First-principles data

zinc-blende gallium monoarsenide, Ga vacancy neighboring an As vacancy, charge -1, spin 1/2, about Cs symmetry, nucleus: As with 4 Ga at 2.45 to 2.47 Å, 2.47 Å from the atom with the most spin
functional: DD-PBE0 on HSE06 geometries
remark: this charge is never the stable one; the isotropic part lacks core polarization
⁷⁵As isotropic hyperfine coupling constant a_iso: 55.4 MHz
axial component T of the As-75 hyperfine tensor (A∥ = a_iso + 2T): 16.7 MHz